(101̄4) Si₂C₃H₆ surface [R3̄c, #167] / DFT (r2SCAN) / surface energy: 0.62 J/m2
RbKTi4W10Bi2 [P4mm], no spin / r2SCAN+rVV10 / theoretical band gap: 0.00 eV
TaPtAl [F-43m] / DFT (r2SCAN) / formation energy: -0.78 eV/atom
N2 Ni1 Th1 [P4/mmm, #123] / DFT (r2SCAN) / volume: 12.7 Å³/atom
C3 Ga1 V4 [P6₃/mmc, #194] / DFT (r2SCAN) / net magnetic moment: 0.00 μB/atom
Al4 Hf3 Pd2 Sc3 [F4̄3m, #216] / DFT (r2SCAN) / formation energy: -0.57 eV/atom
Mn4 O9 Pb1 [C2/m, #12] / r2SCAN+U+rVV10 / exfoliation energy: 22.5 meV/Å² / exfoliation energy without the dispersion term: 8 meV/Å²
Al3 Mg2 Ru4 [I4/mmm, #139] / DFT (r2SCAN) / density: 6.75 g/cm³ / energy above competing phases: 70 meV/atom / cohesive energy: 4.82 eV/atom / states at Fermi level: 0.65 per eV per atom